1. bare Cu(111) versus amorphous Al2O3 with 7.2 OH per nm², initial uptake of HfCl4 after the inhibitor acetic acid (100 Pa; a layer with a one-molecule gap in each cell wherever it stays), precursor at 10 Pa: transition-state theory on rev-vdW-DF2//r2SCAN+rVV10 (no better than guessing on published processes) (remark: this method missed its lab check on sticking probabilities; first steps on ideal surfaces, not a film's selectivity; one patch of a glass that a learned potential made; the slab has a lower form; this approach missed its lab check on selectivity; uptake on Al2O3 is rough; uptake on Cu(111) is rough) orders of magnitude by which uptake on Cu(111) is faster than on Al$_{2}$O$_{3}$ at 250 °C 9.5